Simulation summary

Crystal	Symmetry	Method	net magnetization [μB per atom]
Fe<sub>2</sub>CoPt	R3m	LDA (VWN)	1.8